Calculated properties

Crystal & Symmetry & System & Theory & Result & observed \\
\hline
scandium gallium oxide (ScGaO₃) & C2/c & (001)-oriented surface, 7.9 Å slab & HISS & theoretical lowest direct bandgap 5.618 eV & - \\
CoCu6 & R-3m & - & PET-OMat-S (machine-learned potential) & elastic stiffness constant C44 45.39 GPa; ν_H 0.338; longitudinal sound velocity v_l (polycrystalline) 4.979 km/s; polycrystalline transverse sound velocity 2.461 km/s; Debye temperature derived from elastic moduli 362.9 K & - \\
Ca₂SnO₄ (dicalcium stannate) & Pbam & Cd replacing Sn (CdSn), 1/4 substitution & r2SCANh & theoretical maximum bandgap in the neighbourhood of the Fermi energy 2.598 eV; total magnetic moment per cell 2 μ_B; largest on-site spin moment 0.309 μ_B & undoped Ca2SnO4 (Pbam): band gap = 5.05 eV \\
MgSc2Ge2 & P4/mbm & (100) surface, 13.9 Å film & r2SCAN meta-GGA & work function Φ 3.29 eV & - \\
LuOBr (lutetium oxide bromide) & R-3m & ultrathin sheet, 2-layer slab & DFT-LDA & theoretical bandgap 3.58 eV & - \\
rhodium iridium germanide (Rh₃IrGe₄) & Pm & neutral Ir self-interstitial (Irᵢ), supercell size: 32 atoms & r2SCAN meta-GGA & DOS within ~0.4 eV of E_F 0.368 states/eV per atom & - \\
ZrSiGe & Pm & - & r2SCAN meta-GGA & ρ 6.074 g/cc; average nearest-neighbor distance 2.622 angstrom; mean nearest-neighbour (NN) distance of silicon for a coordination number of 8 2.755 angstrom; mean nearest-neighbour (NN) distance of germanium for a coordination number of 8 2.754 angstrom & - \\
hafnium germanide (Hf₃Ge₂) & P4/mbm & - & r2SCAN+SOC & DOS within ~0.4 eV of E_F 0.603 states/eV per atom & - \\